DFT results

BaSrCdPBi in Cmc21, (100) surface, 9.2 Å film
functional: HISS
ionization potential: 3.72 eV

CdAl₄Sb₄S in No. 160, (11-20) facet, 4.3 Å thick layer
functional: HSE06
ionization potential: 5.66 eV

CdI2, sheet
functional: optPBE-vdW
ionization potential: 6.55 eV

CoAs₂O₆ in No. 162, (11-20) facet, 4.8 Å thick layer
functional: HSE06
remark: not the ground state
ionization potential: 8.58 eV

Li3YAs2 in P-3m1, (11-20) surface, 12.6 Å film
functional: r²SCAN+SOC
ionization potential: 3.92 eV

MgZnSi₂O₆ in No. 15, (001) facet, 5.0 Å thick layer
functional: N12
ionization potential: 5.82 eV

SrYAuSe₃ in No. 11, (010) facet, 8.2 Å thick layer
functional: r2SCAN
ionization potential: 5.87 eV

lead zirconate (PbZrO₃) in No. 14, (100) facet, 13.9 Å thick layer
functional: r2SCAN
ionization potential: 5.47 eV

In₃Ga₃SSe₅, Zn_{Ga} (next to 1 In, 2 S and 1 Se) in a sheet, 1 of 9 replaced
functional: HSE06
remark: doubtful
ionization potential: 6.21 eV

ScInZnSe₃ in No. 11, (001) facet, 9.7 Å thick layer
functional: r2SCAN
ionization potential: 5.27 eV

LaZrSbO₆ in No. 149, (11-20) facet, 5.4 Å thick layer
functional: HSE12s
ionization potential: 7.88 eV

CsAsF4 in C2, (100) surface, 11.4 Å film
functional: r²SCAN-L
ionization potential: 6.75 eV

Al2CO in I-42d, (110) surface, 7.8 Å film
functional: PBEsol
ionization potential: 4.96 eV

TiSnSe₄ in No. 13, isolated sheet, 1L
functional: LDA
ionization potential: 5.95 eV

clinopyroxene NaScGe₂O₆, (001) facet, 8.0 Å thick layer
functional: LDA
ionization potential: 5.91 eV

tritin tetroxide (Sn₃O₄) in No. 14, isolated sheet, 1L
functional: r²SCAN+D3(BJ)
ionization potential: 5.59 eV